r2SCAN + SOC gives tetragonal Ti2Nd2O5S2 (space group I4/mmm) (remark: The undoped crystal's own electrons and holes change the coefficient by 10 μV/K or more up to 10¹⁸ per cm³ at 900 K, and the second set's often at heavier doping and lower temperature too. Those values hang on the gap, and on giving electrons and holes the same relaxation time. r2SCAN usually makes a gap too narrow. In the DFT code and without spin-orbit coupling, HSE06 gives these bands a gap of 2.03 eV) an undoped a-axis Seebeck coefficient at 600 K of 11 uV/K.
r2SCAN + SOC gives 6-manganese tetraphosphide (remark: The undoped crystal's own electrons and holes change the coefficient by 10 μV/K or more up to 10¹⁸ per cm³ at 600 K and up to 10¹⁹ at 900 K, and the second set's often at heavier doping and lower temperature too. Those values hang on the gap, and on giving electrons and holes the same relaxation time. r2SCAN usually makes a gap too narrow) a 300 K undoped thermopower along the axis of third-highest σ of -311 uV/K and a 600 K undoped thermopower along the axis of third-highest σ of -363 uV/K.
r2SCAN + SOC gives monoclinic BiLa3O3 (space group C2/m) (remark: The undoped crystal's own electrons and holes change the coefficient by 10 μV/K or more up to 10¹⁸ per cm³ at 600 K and up to 10¹⁹ at 900 K, and the second set's often at heavier doping and lower temperature too. Those values hang on the gap, and on giving electrons and holes the same relaxation time. r2SCAN usually makes a gap too narrow) a Seebeck coefficient along the maximum-conductivity direction at zero doping and T = 300 K of 1178 uV/K and an intrinsic Seebeck coefficient along the second most conductive axis at 300 K of -632 uV/K.
r2SCAN + SOC gives monoclinic BiAsSe3 (space group P2_1/m) (remark: The undoped crystal's own electrons and holes change the coefficient by 10 μV/K or more up to 10¹⁸ per cm³ at 300 K, up to 10¹⁹ at 600 K and up to 10²⁰ at 900 K, and the second set's often at heavier doping and lower temperature too. Those values hang on the gap, and on giving electrons and holes the same relaxation time. r2SCAN usually makes a gap too narrow. HSE06 gives these bands a gap of 0.30 eV) an intrinsic thermopower at 900 K of 30 uV/K.
HSE06 + SOC gives orthorhombic VAg3Se2S2 (space group Cmm2) (remark: The electrons are so heavy that they may hop rather than move in bands, which the calculation assumes) an intrinsic thermopower at 900 K of 800 uV/K.
HSE06 + SOC gives monoclinic Sn2Be2AsP3 (space group C2) an intrinsic thermopower at 900 K of 19 uV/K.
HSE06 + SOC gives orthorhombic TiLa2BaN4 (space group Cmcm) an undoped a-axis Seebeck coefficient at 900 K of -592 uV/K, an intrinsic Seebeck coefficient along the b axis at 900 K of -1156 uV/K and an intrinsic Scc(900 K) of -1157 uV/K.
HSE06 + SOC predicts that monoclinic copper(I) oxide (Cu2O) (space group P2_1/m) has a 300 K undoped thermopower along the axis of third-highest σ of 51 uV/K, a 600 K undoped thermopower along the axis of third-highest σ of 51 uV/K and a 900 K undoped thermopower along the axis of third-highest σ of 42 uV/K.